First-principles data

* MnP-type ZrTe [Pnma]: r2SCAN, with independent particles Im(ñ) of the film at 365 nm 1.88, film refractive index at 365 nm 2.71
* Tm3Ru2Ge3 [Cmcm]: r2SCAN, with independent particles Im(ñ) of the film at 365 nm 2.19, film refractive index at 365 nm 2.74